Computed values

With PW6B95-D3(BJ)//ωB97X-D3(BJ) (ωB97X-V for some structures), we obtain for the gas-phase oxidative addition Ru(cymene) + H2O → RuH(cymene)(OH) (cymene: p-cymene) (remark: the same calculation in ωB97M-V missed its lab check on transition metals' reaction enthalpies) an enthalpy change of the reaction at 298 K of -157.8 kJ mol⁻¹.
With a collision-limit estimate on ωB97M-V//PBE0-D3(BJ), we obtain for the gas-phase reaction Be(NEtMe)2 → Be(NEtMe) + NEtMe (remark: not checked against measurements) an upper limit of log10 k∞ (k∞ in s⁻¹) at 200 °C of -28.7, an upper limit of log10 k∞ (k∞ in s⁻¹) at 300 °C of -20.2 and an upper limit of log10 k∞ (k∞ in s⁻¹) at 400 °C of -14.2.